First-principles data

formula, system, functional, remark, result
gas-phase ligand-exchange reaction MoCl4 + GeH4 → MoHCl3 + GeH3Cl, -, PW6B95-D3(BJ)//ωB97X-D3(BJ), not checked against measurements, reaction enthalpy at 298 K 43.3 kJ/mol
the gas-phase protolysis Sc(CH3O)Br2 + CH3OH → Sc(CH3O)2Br + HBr, -, ωB97M-V//ωB97X-D3(BJ), this method missed its lab check on transition metals' reaction enthalpies, reaction enthalpy at 298 K 28.0 kJ/mol; Gibbs energy of reaction at 100 °C and 1 bar 31.6 kJ/mol; Gibbs energy of reaction at 200 °C and 1 bar 32.9 kJ/mol; Gibbs energy of reaction at 300 °C and 1 bar 34.2 kJ/mol; Gibbs energy of reaction at 400 °C and 1 bar 35.4 kJ/mol
the gas-phase protolysis GeH4 + (CH3)2NNH2 → GeH3NHN(CH3)2 + H2, -, CCSD(T)//ωB97X-D3(BJ), -, reaction enthalpy at 298 K 5.7 kJ/mol
the gas-phase protolysis WH(CH3)5 + H2 → WH2(CH3)4 + CH4, -, ωB97M-V//ωB97X-D3(BJ), this method missed its lab check on transition metals' reaction enthalpies, reaction enthalpy at 298 K -65.6 kJ/mol; Gibbs energy of reaction at 100 °C and 1 bar -76.8 kJ/mol; Gibbs energy of reaction at 200 °C and 1 bar -79.1 kJ/mol; Gibbs energy of reaction at 300 °C and 1 bar -80.9 kJ/mol; Gibbs energy of reaction at 400 °C and 1 bar -82.4 kJ/mol
gas-phase protolysis SiH3N(CH3)2 + HN(CH3)2 → SiH2(N(CH3)2)2 + H2, -, PW6B95-D3(BJ)//ωB97X-D3(BJ), -, reaction enthalpy at 298 K -60.3 kJ/mol
gas-phase formation of HfH3(CH3O) and CH3OH from HfH2(CH3O)2 and H2 by protonolysis, -, r2SCAN-D4//ωB97X-D3(BJ), the same calculation in ωB97M-V missed its lab check on transition metals' reaction enthalpies, reaction enthalpy at 298 K 205.6 kJ/mol
gas-phase abstraction Pt(MeCp)(CH3)3 + CF3 → Pt(cyclo[C(CH2)CHCHCHCH])(CH3)3 + CHF3, -, r2SCAN-D4//ωB97X-D3(BJ), the same calculation in ωB97M-V missed its lab check on transition metals' reaction enthalpies, reaction enthalpy at 298 K -59.7 kJ/mol
gas-phase ligand-exchange reaction MoF5 + AlI3 → MoF4I + AlFI2, -, PW6B95-D3(BJ)//ωB97X-D3(BJ), not checked against measurements, reaction enthalpy at 298 K -44.7 kJ/mol
gas-phase formation of PH2SiHCl2 and H2 from SiH2Cl2 and PH3 by protonolysis, -, PW6B95-D3(BJ)//ωB97X-D3(BJ), -, reaction enthalpy at 298 K -13.0 kJ/mol
gas-phase formation of Hf(NH2)3I and HI from Hf(NH2)2I2 and NH3 by protonolysis, -, CCSD(T)//ωB97X-D3(BJ), the same calculation in ωB97M-V missed its lab check on transition metals' reaction enthalpies, reaction enthalpy at 298 K 78.0 kJ/mol
the gas-phase protolysis Ir(cod)Cp + CH3OH → Ir(CH3O)(cod) + CpH, "cod: 1,5-cyclooctadiene", r2SCAN-D4//ωB97X-D3(BJ), the same calculation in ωB97M-V missed its lab check on transition metals' reaction enthalpies, reaction enthalpy at 298 K 165.6 kJ/mol
the gas-phase protolysis Co(tmeda)Cl2 + (CH3)3CNH2 → Co((CH3)3CNH)(tmeda)Cl + HCl, tmeda: tetramethylethylenediamine, PW6B95-D3(BJ)//ωB97X-D3(BJ), the same calculation in ωB97M-V missed its lab check on transition metals' reaction enthalpies, reaction enthalpy at 298 K 128.5 kJ/mol